* rhombohedral cesium lead bromide (CsPbBr₃) [R3̄]: HSEsol calculated band gap E_g 4.11 eV
* orthorhombic K₂MnTe₂ [Ibam]: r2SCAN+rVV10 enthalpy of formation -1.07 eV/atom
* IrBe2Si [Fm-3m]: a learned potential, which relaxed it where DFT didn't relaxed volume (MLIP only) 10.46 A^3/atom, E_form (relaxed and evaluated with an ML potential) -0.087 eV/atom, distance to the convex hull for the structure optimised solely with a machine-learnt potential 407 meV per atom
* hexagonal Ti₂VSnB₄ [P6̄m2]: r²SCAN calculated band gap E_g 0.00 eV
* monoclinic Li₅Cu₂O₄(O₂)₄ [P2/m]: GGA-PBE net magnetization 0.26 μB per atom
* LaB3O6 [C2]: HSE calculated band gap E_g 6.95 eV
* rhombohedral TlScF₆ [R3̄]: r²SCAN enthalpy of formation -3.10 eV/atom
* monoclinic vanadium tetrasulfide (VS₄) [C2/c]: r2SCAN+rVV10 enthalpy of formation -0.64 eV/atom
* monoclinic Zr₄Se₉S₃ [Pm], gap: HSE06, wavelength: 589, thickness: 500: r2SCAN+rVV10 calculated E_P at the smallest direct gap 0.00 eV
* orthorhombic HgSbI [Imma]: r²SCAN calculated band gap E_g 0.00 eV
* trigonal Li₂Pd₂Sn [P3̄m1]: r²SCAN enthalpy of formation -0.44 eV/atom
* β-boron oxide: PET-OMAD, quasi-harmonic to first order (on a structure that the potential relaxed and DFT didn't) lattice thermal expansion coefficient (1/a)(da/dT) at 300 K with an ML potential 6.9 ×10⁻⁶ K⁻¹, coefficient of thermal expansion in the b direction at 300 K calculated with a machine learning interatomic potential 31.1 ×10⁻⁶ K⁻¹, linear thermal expansion coefficient α_c at 300 K calculated with a machine learning interatomic potential 3.5 ×10⁻⁶ K⁻¹; vs lab value: B2O3 (amorphous): linear thermal expansion coefficient = 15 10⁻⁶/K (mean coefficient), linear thermal expansion coefficient = 15.2 10⁻⁶/K
* tetragonal LuIr₂B₂ [I4/mmm]: r²SCAN net magnetization 0.00 μB per atom
* Cu2MnFeS4 [Pm]: r²SCAN theoretical density 4.10 g/cm³, energy above the convex hull of competing phases 34 meV per atom, cohesive energy of the solid 4.03 eV/atom, electronic DOS g(E_F) 0.46 per eV per atom
* monoclinic HfSn₂O₆ [P2]: r²SCAN V/N 12.1 A^3/atom
* cubic Rb₂Pb₂S₃ [I2₁3]: GGA-PBEsol theoretical density 4.50 g/cm³